DFT results

r2SCAN meta-GGA gives Nb3Mo2TcAl2 in C2 a ratio of the two largest principal plasma energies (smaller/larger) of 0.99, a planar-surface α_s of 39 %, a visible light transmittance of a film 10 nm thick of 16 %, a plasmonic quality factor −ε_1/ε_2 at 633 nm of 0.00, a reflectance at 633 nm of 57 % and a ΔR between polarizations at 633 nm of 3 points.
r2SCAN meta-GGA gives the barium niobium oxide BaNbO3 in P23 a ratio of the two largest principal plasma energies (smaller/larger) of 1, a planar-surface α_s of 78 %, a visible light transmittance of a film 10 nm thick of 86 %, a plasmonic quality factor −ε_1/ε_2 at 633 nm of 0.00, a reflectance at 633 nm of 12 % and a ΔR between polarizations at 633 nm of 0 points.
r2SCAN meta-GGA predicts that Sr2Cd17 in R-3m has a ratio of the two largest principal plasma energies (smaller/larger) of 0.96, a planar-surface α_s of 23 %, a visible light transmittance of a film 10 nm thick of 19 %, a plasmonic quality factor −ε_1/ε_2 at 633 nm of 0.98, a reflectance at 633 nm of 77 % and a ΔR between polarizations at 633 nm of 1 points.
r2SCAN meta-GGA predicts that the samarium aluminum carbide SmAl2C2 in P-3m1 has a ratio of the two largest principal plasma energies (smaller/larger) of 1, a planar-surface α_s of 52 %, a visible light transmittance of a film 200 nm thick of 1 %, a plasmonic quality factor −ε_1/ε_2 at 555 nm of 0.00, a reflectance at 555 nm of 24 % and a ΔR between polarizations at 555 nm of 26 points.
r²SCAN+rVV10 gives the lead bismuth selenide PbBi8Se in Imm2 (remark: only rough, in a semimetal) a ratio of the two largest principal plasma energies (smaller/larger) of 0.49.
r2SCAN meta-GGA predicts that the tantalum selenide TaSe3 in P21/m (remark: only rough, in a semimetal) has a ratio of the two largest principal plasma energies (smaller/larger) of 0.39.
r2SCAN meta-GGA gives the lithium boride LiB4 in Immm a ratio of the two largest principal plasma energies (smaller/larger) of 0.55, a planar-surface α_s of 32 %, a visible light transmittance of a film 10 nm thick of 38 %, a plasmonic quality factor −ε_1/ε_2 at 350 nm of 0.24, a reflectance at 350 nm of 45 % and a ΔR between polarizations at 350 nm of 77 points.
r2SCAN meta-GGA predicts that CuAl4 in Cmmm has a ratio of the two largest principal plasma energies (smaller/larger) of 0.96, a planar-surface α_s of 18 %, a visible light transmittance of a film 10 nm thick of 12 %, a plasmonic quality factor −ε_1/ε_2 at 350 nm of 1.90, a reflectance at 350 nm of 80 % and a ΔR between polarizations at 350 nm of 2 points.